Computed values

Compound  Symmetry  Theory  Result
AlVO4  I-43d  r2SCAN, with faces that a learned potential relaxed and DFT didn't  energy of formation of a 5 nm nanocrystal based on surface slabs optimised with an ML potential instead of DFT -2.689 eV atom⁻¹
LiB8N8  P3m1  r2SCAN+D4  E_exfol 35.6 meV/Å^2; exfoliation energy excluding the vdW contribution 19.1 meV/Å^2
AlSbO4  I41md  r2SCAN+rVV10  electron density-of-states effective mass 0.33 m₀; valence-band DOS effective mass 1.43 m₀; minimum energy separation to the next conduction band for states near the CBM 2.32 eV; electron effective mass in the lightest direction 0.30 m₀; electron effective mass in the heaviest direction 0.36 m₀; magnitude of the exchange splitting of the conduction band edge 0.00 eV
Mg5O4Te  C2  HSEsol  formation energy -2.04 eV atom⁻¹
Zr3InN  Cmcm  r²SCAN  cell volume per atom 18.5 A^3/atom
Ti7W6O30  P3  r²SCAN  B_0 91 GPa
Mg3ZnIn8S16  Pm  HSE06  calculated E_g 1.99 eV
FePd2  P-3m1  r²SCAN  maximum local magnetic moment 3.31 μB; magnetic polarization J 1.04 T; magnitude of the spin polarisation P at the Fermi energy 62 %; FM stabilisation energy against the most favourable competing order 6 meV per magnetic atom